First-principles data

## BiCuCo (F-43m)
WC results
remark: doubtful: the cell is unstable against strain in DFT
elastic constant C11: 64.78 GPa
elastic constant C12: 93.86 GPa
elastic constant C44: -20.08 GPa

## Pd2Co3In3 (P-62m)
MACE-MPA-0 (machine-learned potential) results
elastic constant C11: 93.44 GPa
elastic constant C12: 143.6 GPa
elastic constant C13: 90.15 GPa
elastic constant C33: 113.0 GPa
elastic constant C44: 36.78 GPa

## AuCu (Pm-3m), on the lattice of PdCu
EAM (force field) results
elastic constant C11: 159.9 GPa
elastic constant C12: 160.1 GPa
elastic constant C44: 87.31 GPa

## Sc4SeTe2 (R-3m)
SevenNet-0 (machine-learned potential) results
elastic constant C11: 83.24 GPa
elastic constant C12: 30.58 GPa
elastic constant C13: 56.68 GPa
elastic constant C33: 110.1 GPa
elastic constant C44: 7.20 GPa

## copper carbodiimide (P63/mmc)
r2SCAN results
remark: doubtful: the cell is unstable against strain in DFT
elastic constant C11: 69.35 GPa
elastic constant C12: 150.9 GPa
elastic constant C13: 93.38 GPa
elastic constant C33: 372.3 GPa
elastic constant C44: 15.81 GPa

## Ru4WTa5 (P4/mmm)
HSEsol results
remark: doubtful: the cell is unstable against strain in DFT
elastic constant C11: 265.0 GPa
elastic constant C12: 377.2 GPa
elastic constant C13: 217.0 GPa
elastic constant C33: 439.9 GPa
elastic constant C44: 103.8 GPa

## Zn4Fe3Ru (P4/mmm)
PET-OMat-S (machine-learned potential) results
remark: doubtful: the cell is unstable against strain in DFT
elastic constant C11: 111.6 GPa
elastic constant C12: 155.9 GPa
elastic constant C13: 106.5 GPa
elastic constant C33: 224.7 GPa
elastic constant C44: 78.63 GPa

## TaTlF6 (R-3m)
PET-MAD-S 1.6 (machine-learned potential) results
elastic constant C11: 26.53 GPa
elastic constant C12: 12.43 GPa
elastic constant C13: 8.80 GPa
elastic constant C33: 26.34 GPa
elastic constant C44: 0.71 GPa

## magnesium titanate (P4mm)
PBEsol results
remark: doubtful: the cell is unstable against strain in DFT
elastic constant C11: 178.1 GPa
elastic constant C12: 38.08 GPa
elastic constant C13: 49.22 GPa
elastic constant C33: 68.66 GPa
elastic constant C44: -156.9 GPa

## Pt2ZnGe2 (P-3m1), at 8 GPa
PET-MAD-S 1.6 (machine-learned potential) results
elastic constant C11: 182.6 GPa
elastic constant C12: 166.1 GPa
elastic constant C13: 123.2 GPa
elastic constant C33: 176.8 GPa
elastic constant C44: 44.07 GPa

## AuYTe2 (P-3m1), using the YAgTe2 cell parameters
PET-OMat-S+D3(BJ) (machine-learned potential) results
elastic constant C11: 75.18 GPa
elastic constant C12: 41.70 GPa
elastic constant C13: 47.75 GPa
elastic constant C33: 87.99 GPa
elastic constant C44: 0.39 GPa

## AlMo6Si (P4/mmm)
PBEsol results
remark: doubtful: the cell is unstable against strain in DFT
elastic constant C11: 211.8 GPa
elastic constant C12: 284.1 GPa
elastic constant C13: 221.8 GPa
elastic constant C33: 274.6 GPa
elastic constant C44: 60.65 GPa

## Cu6NAsBi2 (Fm-3m)
MACE-MPA-0 (machine-learned potential) results
elastic constant C11: 126.8 GPa
elastic constant C12: 54.89 GPa
elastic constant C44: -9.71 GPa

## V2CaO4 (Fd-3m)
r2SCAN results
remark: doubtful: the cell is unstable against strain in DFT
elastic constant C11: 127.1 GPa
elastic constant C12: 188.6 GPa
elastic constant C44: 41.49 GPa

## Co2Pt5Ru3Si5 (R3m)
PET-OMat-S (machine-learned potential) results
elastic constant C11: 171.4 GPa
elastic constant C12: 162.9 GPa
elastic constant C13: 169.2 GPa
elastic constant C33: 207.5 GPa
elastic constant C44: -3.83 GPa

## Cu2Ge3Se5 (R-3m)
PET-MAD-S 1.6 (machine-learned potential) results
elastic constant C11: 109.0 GPa
elastic constant C12: 63.26 GPa
elastic constant C13: 53.14 GPa
elastic constant C33: 115.9 GPa
elastic constant C44: 8.76 GPa